According to GFN1-xTB (tight binding), NbSeS [P3m1] (1 + 1 superlattice) has a density of states within about 0.4 eV of the Fermi energy of 0.985 states/eV per atom.

At the TASK level, Nd2InAl [P4/mmm] shows a density of states within about 0.4 eV of the Fermi energy of 1.290 states/eV per atom, a degree of spin polarisation around EF of 58.62 % and a maximum local spin moment of 3.322 μ_B.

According to HISS+SOC, Ta4ReWMnCr [Pmm2] (3/3 SL) has a density of states within about 0.4 eV of the Fermi energy of 0.383 states/eV per atom.

According to MVS, HfRh2P2 [P-3m1] has a density of states within about 0.4 eV of the Fermi energy of 0.479 states/eV per atom.

At the TPSS level, V5Cr [Cmmm] shows a density of states within about 0.4 eV of the Fermi energy of 1.385 states/eV per atom.

According to PBEsol+SOC, Fe2Pt2NiAuCu2 [P-4m2] (1/1 SL) has a density of states within about 0.4 eV of the Fermi energy of 0.672 states/eV per atom, a maximum local spin moment of 3.046 μ_B and a largest single-atom μ_orb (magnitude) of 0.081 μ_B.

According to r2SCAN, HfTiIr2 [P4/mmm] (1 + 1 superlattice) has a density of states within about 0.4 eV of the Fermi energy of 0.797 states/eV per atom.

According to AM05, ordered Cd0.5Hg0.5SnSe [Pccm] (1/1 SL) (remark: doubtful) has a density of states within about 0.4 eV of the Fermi energy of 0.188 states/eV per atom.